At the r2SCAN level, CuAl (Cmcm) shows an a-axis plasma energy of 9.1 eV, an ωp (E ∥ b) of 6.7 eV and a c-axis plasma frequency of 8.6 eV.

According to r2SCAN, YTiNi intermetallic (P4/nmm) has an a-axis plasma energy of 3.5 eV and a c-axis plasma frequency of 3.0 eV.

According to PBEsol with spin–orbit coupling, the scandium platinum germanide ScPtGe (Pnma) has an intraband plasma frequency Ωp of 3.6 eV, a square root of the mean-square Fermi velocity of 0.47 ×10⁶ m/s, a spin-summed density of states at the Fermi energy of 0.38 per eV per atom, an electron-phonon coupling parameter λep of 0.44, a transport electron-phonon coupling constant of 0.44 and a phonon energy at 50% of the integrated transport EPC strength λtr of 13 meV.

According to PBEsol with spin–orbit coupling, Mg2Pt5B (I4mm) has an intraband plasma frequency Ωp of 3.8 eV, a square root of the mean-square Fermi velocity of 0.47 ×10⁶ m/s, an ω_log of 12 meV, a ħω̄_2 of 22 meV, a λ⟨ω²⟩ of 100 meV² and a λ-weighted median phonon energy of 11 meV.

According to r2SCAN, La2MgNi2 intermetallic (P4/mbm) has an intraband plasma frequency Ωp of 3.3 eV, a square root of the mean-square Fermi velocity of 0.37 ×10⁶ m/s, an ω_log of 9.4 meV, a ħω̄_2 of 11 meV, a λ⟨ω²⟩ of 77 meV² and a λ-weighted median phonon energy of 9.5 meV.

At the r2SCAN level, Mg2PdIn (P4/mmm) shows an a-axis plasma energy of 7.1 eV and a c-axis plasma frequency of 7.1 eV.

At the r2SCAN level, SrAg2 intermetallic (Imma) shows an intraband plasma frequency Ωp of 4.6 eV, a square root of the mean-square Fermi velocity of 0.77 ×10⁶ m/s, an ω_log of 8.7 meV, a ħω̄_2 of 10 meV, a λ⟨ω²⟩ of 21 meV² and a λ-weighted median phonon energy of 8.4 meV.

At the PBEsol level, LaCrAsO (P4/nmm) shows a Drude plasma frequency for carriers of each spin separately of 1.8 eV, a DOS at EF per spin channel of 0.24 per eV per atom, a spin-resolved e–ph coupling parameter, either spin of 0.53 and an electron–phonon transport coupling constant λtr for carriers of either spin of 0.52.

At the PBEsol with spin–orbit coupling level, the yttrium hafnium nitride Y2HfN3 (P-3m1) shows an a-axis plasma energy of 5.5 eV and a c-axis plasma frequency of 4.8 eV.

According to r2SCAN, BaAg intermetallic (Pnma) has an a-axis plasma energy of 2.4 eV, an ωp (E ∥ b) of 2.9 eV and a c-axis plasma frequency of 2.5 eV.

At the r2SCAN level, Ti2SnC MAX phase (P63/mmc) shows an intraband plasma frequency Ωp of 4.6 eV, a square root of the mean-square Fermi velocity of 0.54 ×10⁶ m/s, a spin-summed density of states at the Fermi energy of 0.41 per eV per atom, an electron-phonon coupling parameter λep of 0.27, a transport electron-phonon coupling constant of 0.30 and a phonon energy at 50% of the integrated transport EPC strength λtr of 29 meV.

At the r2SCAN level, Mg2PtAg intermetallic (Fm-3m) shows an intraband plasma frequency Ωp of 7.8 eV, a square root of the mean-square Fermi velocity of 1.13 ×10⁶ m/s, an ω_log of 11 meV, a ħω̄_2 of 17 meV, a λ⟨ω²⟩ of 71 meV² and a λ-weighted median phonon energy of 9.7 meV.

According to r2SCAN, V3B2 (P4/mbm) has an intraband plasma frequency Ωp of 4.1 eV, a square root of the mean-square Fermi velocity of 0.45 ×10⁶ m/s, a spin-summed density of states at the Fermi energy of 0.31 per eV per atom, an electron-phonon coupling parameter λep of 0.18, a transport electron-phonon coupling constant of 0.18 and a phonon energy at 50% of the integrated transport EPC strength λtr of 40 meV.

At the r2SCAN level, ScPdPt2 intermetallic (P4/mmm) shows an a-axis plasma energy of 5.0 eV and a c-axis plasma frequency of 4.5 eV.

At the r2SCAN level, the zirconium aluminum germanide Zr4Al11Ge (Pmmm) shows an intraband plasma frequency Ωp of 4.3 eV, a square root of the mean-square Fermi velocity of 0.64 ×10⁶ m/s, a spin-summed density of states at the Fermi energy of 0.30 per eV per atom, an electron-phonon coupling parameter λep of 0.29, a transport electron-phonon coupling constant of 0.32 and a phonon energy at 50% of the integrated transport EPC strength λtr of 22 meV.

According to r2SCAN, rhombohedral Ni3Se2 (R32) has an intraband plasma frequency Ωp of 3.3 eV, a square root of the mean-square Fermi velocity of 0.37 ×10⁶ m/s, a spin-summed density of states at the Fermi energy of 0.44 per eV per atom, an electron-phonon coupling parameter λep of 0.15, a transport electron-phonon coupling constant of 0.16 and a phonon energy at 50% of the integrated transport EPC strength λtr of 21 meV.

According to PBEsol, Sc2Fe3Si (P63/mmc) has a Drude plasma frequency for carriers of each spin separately of 1.4 eV, a DOS at EF per spin channel of 0.24 per eV per atom, a spin-resolved e–ph coupling parameter, either spin of 0.24 and an electron–phonon transport coupling constant λtr for carriers of either spin of 0.23.

At the PBEsol with spin–orbit coupling level, U2Ti (P6/mmm) shows an a-axis plasma energy of 2.9 eV and a c-axis plasma frequency of 4.1 eV.

According to r2SCAN, LaAuAl3 intermetallic (I4mm) has an intraband plasma frequency Ωp of 4.2 eV, a square root of the mean-square Fermi velocity of 0.76 ×10⁶ m/s, an ω_log of 16 meV, a ħω̄_2 of 22 meV, a λ⟨ω²⟩ of 110 meV² and a λ-weighted median phonon energy of 14 meV.

According to r2SCAN, CuZrSiAs (P4/nmm) has an a-axis plasma energy of 3.8 eV and a c-axis plasma frequency of 2.1 eV.

At the r2SCAN level, the zirconium palladium silicide ZrPd2Si2 (I4/mmm) shows an intraband plasma frequency Ωp of 5.5 eV, a square root of the mean-square Fermi velocity of 0.63 ×10⁶ m/s, a spin-summed density of states at the Fermi energy of 0.46 per eV per atom, an electron-phonon coupling parameter λep of 0.53, a transport electron-phonon coupling constant of 0.57 and a phonon energy at 50% of the integrated transport EPC strength λtr of 14 meV.

At the r2SCAN level, V2Mo5 intermetallic (C2/m) shows an intraband plasma frequency Ωp of 7.1 eV, a square root of the mean-square Fermi velocity of 0.74 ×10⁶ m/s, a spin-summed density of states at the Fermi energy of 0.52 per eV per atom, an electron-phonon coupling parameter λep of 0.27, a transport electron-phonon coupling constant of 0.27 and a phonon energy at 50% of the integrated transport EPC strength λtr of 28 meV.

According to r2SCAN, La3Mg3Pt2Cu intermetallic (P-62m) has an intraband plasma frequency Ωp of 3.5 eV, a square root of the mean-square Fermi velocity of 0.41 ×10⁶ m/s, a spin-summed density of states at the Fermi energy of 0.67 per eV per atom, an electron-phonon coupling parameter λep of 0.48, a transport electron-phonon coupling constant of 0.48 and a phonon energy at 50% of the integrated transport EPC strength λtr of 9.6 meV.

According to PBEsol with spin–orbit coupling, InSb-IV (Cmcm) has an intraband plasma frequency Ωp of 5.8 eV, a square root of the mean-square Fermi velocity of 1.00 ×10⁶ m/s, an ω_log of 7.5 meV, a ħω̄_2 of 9.7 meV, a λ⟨ω²⟩ of 58 meV² and a λ-weighted median phonon energy of 7.8 meV.